DFT results

compound; case; method; remark; 2D stress along the axis of the metal–oxygen chains, tensile taken as positive [N/m]; 2D stress along the halogen-bridged axis, positive if tensile [N/m]
an NbOI2-type monolayer of NbOI2; at +2% strain along the halogen-bridged axis with the other axis held, relaxed from a polar start; PBEsol; not checked against measurements; 0.12; 1.26